{"compound": "AlGa3PBi2Sb", "space_group": "Cm", "method": "LAK", "remark": "doubtful: it includes the strain energy of another functional's geometry", "Ga4PBi2Sb–Al4PBi2Sb mixing energy (I-42m endmembers as reference) [meV atom⁻¹]": 1.914}
{"compound": "Al2Ga2PBi2Sb", "space_group": "C2", "method": "HSE", "remark": "doubtful: it includes the strain energy of another functional's geometry", "Ga4PBi2Sb–Al4PBi2Sb mixing energy (I-42m endmembers as reference) [meV atom⁻¹]": 2.493}